Task: estimate the r²SCAN result for substitutional arsenic paired with substitutional tin in α-germanium (at the measured lattice, charge +1, atom: Ge with 3 Ge at 2.45 to 2.46 Å and 1 As at 2.48 Å, 2.5 Å from the defect).
Answer: QTAIM atomic charge of Ge in the ground state 0.12 e and Bader charge difference Δq of Ge (defective minus pristine crystal) 0.12 e